First-principles data

[DFT (PBE)] MoTi₂N₃ (P-3m1), using the HfTi₂N₃ cell parameters: average nearest-neighbor distance ⟨dNN⟩ = 2.166 Å, average distance from the Mo site to its 6 nearest neighbors = 2.215 Å
[DFT (PBEsol)] TiVMn₂B₂ (Fmm2), shear strain of +1.5% between the [010] and [100] directions: average nearest-neighbor distance ⟨dNN⟩ = 2.185 Å, shortest V–neighbor distance in the first coordination shell = 2.221 Å, distance from V to its farthest first-shell neighbor = 2.812 Å
[DFT (PBE)] TiSTe, 2D sheet, biaxially strained in plane by +1%: average nearest-neighbor distance ⟨dNN⟩ = 2.547 Å, thickness between the outermost atoms = 3.076 Å, shortest Ti–neighbor distance in the first coordination shell = 2.410 Å, distance from Ti to its farthest first-shell neighbor = 2.410 Å
[DFT (PBE)] TaNbP2 (Imm2), +2% biaxial strain in the (001) plane, other dimensions held: average nearest-neighbor distance ⟨dNN⟩ = 2.565 Å, shortest Ta–neighbor distance in the first coordination shell = 2.565 Å, distance from Ta to its farthest first-shell neighbor = 2.585 Å